Calculated properties

Task: estimate the the study of adsorption in BEEF-vdW (on RPBE's structures) result for the (0001) surface of NaNi2S2 in P-3m1 (slab: large).
Answer: spread of the adsorption energy of Cl over BEEF-vdW's ensemble 0.16 eV

Task: estimate the r2SCAN+rVV10 result for orthorhombic Na2AuAs in Cmcm, no. 63.
Answer: density 6.05 g/cm³, energy above competing phases -78 meV/atom and cohesive energy 2.84 eV/atom

Q: What does HSE06+D3 give for SnGe4Te4Se in R3m?
A: The volume is 26.2 Å³/atom.

Q: What does DFT-r2SCAN give for monoclinic In3AsTeSe2 in Cm, no. 8?
A: The electronic permittivity by r2SCAN is 8.40.